Simulation summary

Formula & Space group & System & Theory & Remark & Result \\
\hline
the gas-phase reaction InH2Cl → InH2 + Cl & - & - & a collision-limit estimate on r²SCAN-D4//PBE0-D3(BJ) & not checked against measurements & log10 of an upper bound on the high-pressure rate constant in s⁻¹ at 200 °C -28.8; log10 of an upper bound on the high-pressure rate constant in s⁻¹ at 300 °C -21.0; log10 of an upper bound on the high-pressure rate constant in s⁻¹ at 400 °C -15.5 \\
Si-I & - & interstitial Pt atom, neutral & r²SCAN + T-matrix and Boltzmann transport & this method missed its lab check; rough, as an atom is too loosely held to be harmonic & defect density threshold for 10% suppression of κph at T = 300 K 1.7e+18 cm⁻³; defect density threshold for 50% suppression of κph at T = 300 K 3.6e+19 cm⁻³ \\
reaction ClF5(g) + e⁻ → ClF4⁻(g) + F(g) & - & - & B2GP-PLYP-D3(BJ)//ωB97X-D3(BJ) & not checked against measurements & thermodynamic threshold energy at 0 K -3.92 eV \\
isolated Ru adatom on Mo(110) with 25% Ta in the top layer & - & - & PBEsol & the same calculation in r2SCAN+rVV10 missed its lab check on metal adatoms; the added element's arrangement is assumed & adsorption energy referenced to the isolated gas-phase atom (negative if bound) -7.198 eV \\
SiO2 (amorphous, Si:OH = 6:1, model formula Si36O75H6) & - & reaction Si-O + HCl → Si-Cl + H-O of one molecule with one Si-O bond, at one 1.61 Å bond picked for a low product, with the attacked Si bonded to 4 O, and the leaving O to 2 Si at an angle of 141° to the bond, in the product & r²SCAN+rVV10 & the glass is a bond-switching model & net Bader charge of the silicon atom under attack 3.20 e; net atomic charge of the leaving O from Bader analysis -1.49 e; Bader charge of the molecule-derived Cl -0.76 e; AIM charge on the hydrogen atom being transferred 0.67 e \\
triclinic ordered Hf0.5Zr0.5O2 & P-1 & Au dopant on a Hf site, an ordered alloy & r²SCAN with HSE06 band edges & - & upper limit of the stable charge-state range 1 e; lower end of the stable charge-state range -3 e \\
m-phase HfO2(001) film between TiN(111) contacts & - & mean line of the regular O atoms 3 to 5.5 Å from the metal in the monoclinic HfO2(001) in a stack & LAK ΔSCF on r²SCAN geometries & one small model of the interface; the oxide's binding energies are probably too high & O 1s CEBE (zero at EF, scale calibrated to one measured line) 531.45 eV \\
Si0.5Ge0.5(100) (2×1) reconstruction with one F on each atom of the dimers & - & etch step (*Ge)2(*SiF)GeF + H(g) → (*Ge)2GeHF + *SiF• (H• breaking the Ge-Si dimer bond, from the Ge side), 1.22 nm² cell & rev-vdW-DF2//r²SCAN+rVV10 & not checked against measurements; one random arrangement of the alloy & reaction energy with the separated reactants as the zero of energy -1.40 eV; energy of reaction at the most stable site found, referenced to the separated reactants -1.48 eV \\
reaction tmeda* → CH3N(CH3)CH2CHN(CH3)CH3* + H* on Co(0001) & - & tmeda: tetramethylethylenediamine & RPBE//rev-vdW-DF2 & - & transition-state energy relative to the gas-phase reactant 1.17 eV \\
cubic Ni & Fm-3m & He–vacancy complex, ferromagnetic, He next to 12 Ni & RPBE & - & Bader charge on He -0.10 e; V_Bader(He) 5.2 Å^3; local magnetic moment on He 0.01 Bohr magnetons; total magnetic moment change ΔM with respect to the pristine host -0.9 Bohr magnetons \\
dissociative (e,2e) reaction of gas-phase PCl leading to Cl⁺ and atomic P & - & - & r²SCAN-D4//ωB97X-D3(BJ) & not checked against measurements & thermodynamic threshold energy at 0 K 16.53 eV \\
cubic W & Im-3m & substrate-free layer, 0.63 nm thick, parallel to the (100) plane, 4 atomic layers, 300 K, current along [011] & RPBE on rescaled r²SCAN geometries & not checked against measurements; functionals differ widely on its moments & ballistic conductance per unit width G/W 8.21 G₀/nm; ballistic conductance per unit area 0.994 ×10¹⁵ S/m²; ballistic conductance per unit area relative to bulk 1.21; conductivity ratio σ/σ_bulk assuming equal, constant relaxation times 0.543 \\
the gas-phase reaction Cu(acac) → Cu + acac & - & acac: acetylacetonato & a collision-limit estimate on PBE0-D3(BJ) & not checked against measurements & log10 of an upper bound on the high-pressure rate constant in s⁻¹ at 200 °C -17.3; log10 of an upper bound on the high-pressure rate constant in s⁻¹ at 300 °C -11.2; log10 of an upper bound on the high-pressure rate constant in s⁻¹ at 400 °C -7.0 \\
neutral He atom interacting with a neutral Ni atom in vacuum & - & lowest electronic state found, spin-unrestricted & scalar-relativistic r²SCAN & spin-contaminated, so the true ground state's may differ & number of excess majority-spin electrons at a distance of 1.3 Å 0.00; number of excess majority-spin electrons at a distance of 1.4 Å 0.00 \\
hexagonal Ru & P6_3/mmc & isolated [10-10] nanowire with a diameter of 0.94 nm, made, 24 atoms per repeat, 300 K, current along the wire & r2SCAN & not checked against measurements; magnetic here, unlike the bulk, perhaps spuriously; functionals differ widely on its moments & Sharvin conductance 5.66 G₀; ballistic conductance per unit area 0.633 ×10¹⁵ S/m²; ballistic conductance per unit area relative to bulk 0.450; conductivity ratio σ/σ_bulk assuming equal, constant relaxation times 0.186; percentage of ballistic conductance carried by majority-spin electrons 58 % \\
TiCl4 adsorbed on hydroxylated bixbyite Y2O3(111), with 3.1 bridging OH per nm² & - & coverage 0.52 per nm², intact & RPA@PBEsol//r²SCAN+rVV10 & not checked against measurements; at best metastable, as a reacted form is lower in r2SCAN+rVV10 & adsorption energy, defined as E(adsorbate/surface) − E(surface) − E(free adsorbate) -3.05 eV \\